Calculated properties

cubic Na₃PSe₄ by DFT (PBE) → calculated band-gap energy 1.15 eV
Cd₅ZnTe₆ (space group P3m1) by PBE0@PBE → calculated band-gap energy 2.28 eV
YNiPb₃ (space group Cmmm) by DFT (PBE) → calculated band-gap energy 0.00 eV
Li₂BiNbO₆ (space group R3) by GW (G0W0 from PBE) → calculated band-gap energy 2.38 eV
In2B2PSb3 (space group P3m1) by DFT (PBEsol) → calculated band-gap energy 0.00 eV
TlGaSSe, sheet by DFT (PBE) → calculated band-gap energy 0.42 eV
CdTiCl₆, sheet, isotropic in-plane strain of +2.4% by DFT (PBE) → calculated band-gap energy 2.06 eV
Ni2NBr (space group P-4m2) by r2SCAN meta-GGA → calculated band-gap energy 0.00 eV